| Crystal | System | Functional | Remark | IR intensity per cell from the dynamic dipole normal to the surface [km/mol] |
|---|---|---|---|---|
| amorphous SiO2 with 4.1 OH per nm² | band of the Si-O stretch of OH bonded to Si (the 3rd highest in wavenumber of 3 such; one mode per cell) at the reacting site after the step (O)2Hf(NEtMe)2* + H2O → (O)2Hf(NEtMe)(OH)* + HNEtMe (earlier: Hf(NEtMe)4 binds at O-H and loses NEtMe as HNEtMe, then the grafted group loses NEtMe as HNEtMe to another O-H), 1.5 nm² cell | rev-vdW-DF2 | not checked against measurements; one small patch, and a learned potential made the glass; the product may have lower forms | 15 |